Within r2SCAN ΔSCF, an O atom (neighbours Zn at 1.90 Å (which has 5 O), In at 2.01 Å (4 O), In at 2.03 Å (5 O)) in underdense amorphous InGaZnO4 of density 4.75 g/cm³ (sample 2, generated by quenching, no defect introduced) (remark: not checked against measurements; a learned potential made the glass) is found to have an O 1s core-level binding energy shift relative to the O average in the defect-free film of -0.64 eV.